DFT results

[r2SCAN-L] GaB3P4 (Amm2): GaP–BP mixing energy (P42/mnm endmembers as reference) = 187.5 meV per atom
[PBEsol+D3] GaBP₂ (Cmmm) (remark: doubtful: it includes the strain energy of another functional's geometry): GaP–BP mixing energy (P42/mnm endmembers as reference) = 144.1 meV per atom